beta-gallium(II) sulfide was studied in DFT (LDA), where its K$_{0}$ equals 38 GPa. As measured, GaS (P63/mmc) has a bulk modulus of 37 GPa.
Within MACE-MPA-0 (machine-learned potential), hexagonal Ti$_{3}$V$_{2}$Ge$_{3}$ (P6$_{3}$/mcm) (ε_[0001] = -1.6%, uniaxial) is found to have a total energy per atom referenced to zero strain of 3.904 meV atom⁻¹ and a longitudinal stress in uniaxial tension (+) or compression (−) of -5.148 GPa.
Within PET-OMAD-S (machine-learned potential), thortveitite-type indium disilicate is found to have a lowest optical phonon frequency at Γ (imaginary shown as negative) of 105.3 cm^-1.
Within DFT (LDA), PtSnTa2Se8 (P3m1) (remark: doubtful: it includes the strain energy of another functional's geometry) is found to have a formation energy per atom of -0.5 eV/atom.
wurtzite AlP (P63mc) (+3% uniaxial strain along [1-100]) was studied in r²SCAN+D3(BJ)-ATM, where its volume per atom equals 21 Å3/atom.
Be12Cr (I4/mmm) was studied in SevenNet-0 (machine-learned potential), where its lowest optical phonon frequency at Γ (imaginary shown as negative) equals 182.0 cm^-1.
Within PW91, trigonal SnSi$_{5}$C$_{6}$ (P3m1) ((0001)-plane biaxial strain: +0.75%) is found to have a calculated smallest valence-to-conduction band gap at the same k-point of 2.493 eV.
Within DFT-PBE, VMoS2Se2 (P3m1) is found to have a magnetic moment of 0.1 μ_B/atom.
tetragonal HfZr$_{4}$S$_{10}$ (I4/m) was studied in DFT-PBE, where its calculated electronic band gap equals 0.0 eV.
In9Ga3Se6TeS5 (P31m) was studied in PBE+D3(BJ), where its unit-cell parameter a equals 6.783 Å, its c lattice constant equals 16.65 Å, its theoretical density equals 5.017 g/cm^3, its nearest-neighbor distance averaged over all atoms equals 2.567 Å, its smallest first-neighbour distance of tellurium equals 2.810 Å and its d$_{max}$ from Te to its first coordination shell equals 2.810 Å.
alpha-cristobalite silica (P4$_{1}$2$_{1}$2) was studied in BKS (force field), where its total energy with respect to the C2221 structure equals -11.10 meV atom⁻¹.
Within MACE-MPA-0 (machine-learned potential), trigonal Ni$_{4}$Cu$_{3}$Sn$_{7}$ (P3m1) is found to have a lowest optical phonon frequency at Γ (imaginary shown as negative) of 10.04 cm^-1.
A 2D sheet of Bi$_{2}$Te$_{3}$ (bismuth telluride) was studied in HSEsol, where its CBM depth below vacuum equals 4.6 eV.
Within vdW-DF, monoclinic TaNb$_{5}$Mo$_{6}$Al$_{4}$ (C2) ((001)-plane biaxial strain: +2.4%) (remark: doubtful) is found to have a near-Fermi-level density of states (DOS, window half-width ≈ 0.4 eV) of 0.879 states/eV per atom.
Within DFT-PBE, MnV2O6 (C2/m) is found to have a smallest first-neighbour distance of vanadium of 1.657 Å and a d$_{max}$ from V to its first coordination shell of 2.073 Å.
cubic MnAl (manganese aluminum) (Pm-3m) was studied in RPBE (remark: not the ground state), where its calculated electronic band gap equals 0.0 eV.
Within r²SCAN+rVV10, InGa3TeSe3 (P3m1) is found to have a formation energy per atom of -0.6 eV/atom.
CsW3Cl9 (P-3) (+1.6% biaxial strain in the (0001) plane, other dimensions held) was studied in DFT-r2SCAN, where its nearest-neighbor distance averaged over all atoms equals 2.517 Å, its smallest first-neighbour distance of cesium equals 3.536 Å and its d$_{max}$ from Cs to its first coordination shell equals 3.536 Å.
zinc-blende ZnS (F-43m) ((111)-plane biaxial strain: +2%) was studied in DFT-PBE, where its total energy per atom referenced to zero strain equals 6.630 meV atom⁻¹ and its average in-plane stress (tensile positive) equals 2.721 GPa.
Within DFT-PBE, monoclinic Mn$_{2}$PF (Pm) is found to have a magnetic moment of 0.0 μ_B/atom.
zinc-blende boron phosphide (F-43m) (ε_[111] = -4.5%, uniaxial) was studied in DFT-PBEsol, where its calculated electronic band gap equals 0.6 eV. Experimentally, unstrained BP (F-43m) has a band gap of 2.0 eV (298 K).
rhombohedral In$_{2}$Al$_{3}$P$_{3}$As$_{2}$ (R3m) ((0001)-plane biaxial strain: +1.6%) was studied in DFT-PBEsol, where its volume per atom equals 24 Å3/atom.
tetragonal CsLaO$_{2}$ (P4mm) was studied in MACE-MPA-0 (machine-learned potential) (remark: doubtful: it relaxed to a cell whose proportions differ from the given one's by over 8%), where its formation energy per atom equals -2.4 eV/atom.
cubic SrHfO$_{3}$ (strontium hafnate) (Pm-3m) (with the lattice vectors of SrTiO$_{3}$) was studied in RPBE, where its calculated electronic band gap equals 4.2 eV. In experiments on unstrained SrHfO3 (cubic perovskite, Pm-3m), the band gap is 6.1 eV.